Calculations on wurtzite GaN with Mg on 8.33% of the cation sites and Hf on 8.33% of the cation sites ((0001) film at 0% biaxial strain, one quasi-random Ga40Mg4Hf4N48 cell) with r²SCAN+rVV10 yield a unit-cell volume per cation site of 23.42 Å3, a c/a of 1.607, a mean wurtzite u value of 0.3806 and a mean of the two in-plane normal stresses (positive in tension) of 0.0 GPa.
With rev-vdW-DF2, we obtain for W(110) with adsorbed CH3NH (remark: this method missed its lab check) a ΔE_form with CH4, NH3 and H2 gases as the energy reference of -0.46 eV.
With r2SCAN, we obtain for (La, Ta) co-doped monoclinic ZrO2 (P21/c) with 6.25% La and 6.25% Ta on the cation sites (stress-free, one quasi-random Zr28La2Ta2O64 cell) (remark: not checked against measurements) a total energy relative to the ferroelectric orthorhombic phase (Pca21) of -32.0 meV per formula unit.
With HSE06 on r²SCAN geometries, we obtain for an O atom (bonded to 4 In; 3.86 Å from the defect) at interstitial H (charge -1; as a hydroxyl; nearest metals Zn at 2.5 Å, In at 2.5 Å, In at 2.5 Å, In at 2.7 Å and Zn at 2.9 Å) in amorphous In-Ga-Zn oxide (In:Ga:Zn = 4:2:3) (remark: such values missed their lab check; a learned potential made the glass; it may ionize in a larger cell; metals trap two of the electrons, and in HSE06 such forms are almost never as stable as charge +1) a ¹⁷O NMR quadrupolar coupling parameter C_Q of -2.97 MHz.
Calculations on H impurity diffusion in bulk bcc-Mo with r2SCAN (remark: this method missed its lab check) yield a relative energy of substitutional H, referenced to the most stable H state there of 2.03 eV and an energy of the H interstitial relative to the lowest-energy H configuration there of 0.00 eV.
With rev-vdW-DF2, we obtain for the reaction RuO4(g) + 4 CH3OH(g) → Ru(s) + 4 HCHO(g) + 4 H2O(g) (remark: this method missed its lab check, putting depositions too far uphill) a ΔE_elec of reaction of -1.75 eV, a free energy change of the reaction at 200 °C, 1 bar of each gas of -4.22 eV, a free energy change of the reaction at 300 °C, 1 bar of each gas of -4.66 eV and a free energy change of the reaction at 400 °C, 1 bar of each gas of -5.10 eV.
Calculations on the fourth transition state in the aqueous cleavage of the Si-O bond of Si(OSiH3)(OH)2-OSiH3 (a cluster model of SiO2) by water (helped by F⁻) (3 further explicit waters, etchant at 1 mol/L, associative path; at this point: Si-O breaks) with ωB97M-V/SMD//B3LYP-D4 yield a Wiberg bond order between the central Si and the leaving O of 0.23, an IAO charge on the central Si atom of 1.88 e and an IAO charge on the leaving O of -0.87 e.
Calculations on SiH2(NHtBu)2 adsorbed on amorphous HfO2 with 6.7 OH per nm² (coverage 0.42 per nm², intact) with ωB97M-V//r²SCAN+rVV10 (remark: not checked against measurements; one small patch, and a learned potential made the glass) yield an adsorption energy E_ads (negative = exothermic) of -1.38 eV.
Calculations on the reaction TiCl* → Ti* + Cl* on Si-terminated C54-TiSi2(111) with harmonic transition-state theory on RPBE//rev-vdW-DF2 yield a log₁₀ of the forward rate constant kf (s⁻¹) at 200 °C of -2.5, a log₁₀ of the forward rate constant kf (s⁻¹) at 300 °C of 0.0, a log₁₀ of the forward rate constant kf (s⁻¹) at 400 °C of 1.9 and a log10 of the site-normalized backward rate constant in s⁻¹ at unit coverages, 300 °C of 11.3.
With LAK on r²SCAN geometries, we obtain for an In atom (neighbours O at 2.09, 2.11, 2.14, 2.14 and 2.29 Å; nearest metal Ga at 3.08 Å; 3.05 Å from the defect) at an O vacancy holding two H (charge +1; as H2; the missing O was bonded to 1 Ga and 2 Zn; nearest metals Ga at 1.8 Å, Zn at 2.6 Å, Zn at 2.8 Å, In at 3.1 Å and Ga at 3.7 Å) in low-density a-InGaZnO4 (ρ = 4.75 g/cm³) (remark: a learned potential made the glass; the structure isn't a minimum in HSE06; this form is never the stable one in HSE06) a s-channel spin population in the atom's projector augmented-wave sphere of -0.001 electrons, a p component of the local spin magnetization in the PAW sphere of -0.003 electrons and a d-orbital spin population in the atom's PAW sphere of 0.001 electrons.
With HSE06 + transition-state theory with r²SCAN prefactors, we obtain for interstitial H in a non-crystalline In-Ga-Zn mixed oxide (In:Ga:Zn = 1:3:6 by moles of metal) (mean over sites) (remark: a learned potential made the glass; not checked against measurements; only 15 of 32 sites gave a value; a larger cell would probably lower r2SCAN's barrier at most sites) a base-10 logarithm of the transition-state-theory rate (per second) for metal-bound H to hydroxyl conversion over the lowest barrier, q = -1, 100 °C of -2.2, a base-10 logarithm of the transition-state-theory rate (per second) for metal-bound H to hydroxyl conversion over the lowest barrier, q = -1, 250 °C of 2.1 and a base-10 logarithm of the transition-state-theory rate (per second) for metal-bound H to hydroxyl conversion over the lowest barrier, q = -1, 400 °C of 4.6.
Calculations on slip by 1/3[-1-123] on (11-22) in SiC (P63mc) (between atomic planes 0.99 Å apart) with r2SCAN yield a modulus of the Burgers vector for this slip of 5.911 Å.